WMo2CrC4 in Pmm2, Pmm2 order with 22% unlike pairs
functional: TM
remark: doubtful: it includes the strain energy of another functional's geometry
energy relative to the Pmm2 order with 44% unlike pairs: 0.538 meV/atom